Computed values

* diamond cubic Si (Fd-3m), interstitial N, neutral, 1 unpaired electron, 1e20 defects/cm³: PBEsol (partly with r2SCAN force constants) + T-matrix and Boltzmann transport (remark: the same calculation in r2SCAN missed its lab check; leaves out scattering by the defect's spin or reorientation; from a small supercell, whose images affect the defect strongly) mean phonon-defect scattering rate (1 THz) 0.11 ns⁻¹, mean phonon-defect scattering rate (1.5 THz) 0.76 ns⁻¹, mean phonon-defect scattering rate (2 THz) 7.2 ns⁻¹, mean phonon-defect scattering rate (3 THz) 87 ns⁻¹, mean phonon-defect scattering rate (4 THz) 100 ns⁻¹, mean phonon-defect scattering rate (6 THz) 100 ns⁻¹
* polar o-ZrO2 (Pca21) with 12.5% La on the cation sublattice in adjacent-site clusters and 3.12% compensating vacancies on the O sublattice, stress-free, Zr28La4O62 cell, single domain, axis 1 the long one and 3 along the polarization as counted from fluorite: r2SCAN (remark: not checked against measurements; the polar phase is strongly distorted; uncertain, as one strain is very soft) piezoelectric constant d33 122.7 pm/V, piezoelectric constant d31 268.2 pm/V, piezoelectric constant d32 -218.0 pm/V, piezoelectric constant d15 508.2 pm/V, piezoelectric constant d24 97.9 pm/V
* scission of surface-bound CH2CCH into surface-bound CH2C and CH on the N/Ti termination of TiN(100): harmonic transition-state theory on optB88-vdW//rev-vdW-DF2 (remark: the same calculation in rev-vdW-DF2 missed its lab check on barriers) log10 of the forward rate constant in s⁻¹ (200 °C) -10.7, log10 of the forward rate constant in s⁻¹ (300 °C) -6.8, log10 of the forward rate constant in s⁻¹ (400 °C) -4.1, log10 of the backward rate constant in s⁻¹ (300 °C, per site at unit coverages) 9.1
* production of NCO⁻ plus MoCl5 by dissociative attachment of a free electron to vapor-phase MoCl5(NCO): ωB97M-V//ωB97X-D3(BJ) (remark: not checked against measurements; far from the other functionals) thermochemical threshold energy at 0 K -2.22 eV
* wurtzite-type AlN(0001) layer contacted on both sides by grounded WSi2(110) electrodes, 8 cation planes thick, tetragonal WSi2 strained to fit the film, abrupt single-domain model, planes counted from the interface that the polarization points away from: r2SCAN+rVV10 (remark: not checked against measurements; an electrode reconstructed) density of states at the Fermi level in cation plane 7 0.0046 per eV per cation, density of states at the Fermi level in cation plane 8 0.016 per eV per cation
* a free-standing (100) film of 6 cation layers cut from antipolar orthorhombic (Pbca) ZrO2, indexed on a 10.1 × 5.3 × 5.1 Å cell, with 2 NH3 taken up on each face per 27 Å² cell: one-shot HSE06 on r2SCAN+rVV10 orbitals and geometries (remark: not checked against measurements; sensitive to the arrangement of H; the k-mesh can miss a band edge) ionisation energy (mean of both faces) 5.40 eV
* B20 PtAl (P213), averaged over orientations, single crystal with fully diffuse surfaces: r2SCAN + a Boltzmann size-effect model (remark: not checked against measurements; its bulk resistivity comes from a calculation that missed its lab check; leaves out conduction by topological surface states) thin-film resistivity at 295 K (5 nm thick) 57.3 μΩ cm, thin-film resistivity at 295 K (10 nm thick) 41.0 μΩ cm, thin-film resistivity at 295 K (20 nm thick) 31.9 μΩ cm, thin-film resistivity at 295 K (50 nm thick) 26.1 μΩ cm
* isolated system of one neutral sulfur atom and one neutral hafnium atom, lowest electronic state found, classical scattering by the repulsive part of the potential, by centre-of-mass energy: scalar-relativistic PBE0 (remark: not checked against measurements) momentum-transfer cross section (at 100 eV) 4.04 Å², momentum-transfer cross section (at 300 eV) 2.49 Å², momentum-transfer cross section (at 1000 eV) 1.30 Å², momentum-transfer cross section (at 3000 eV) 0.672 Å²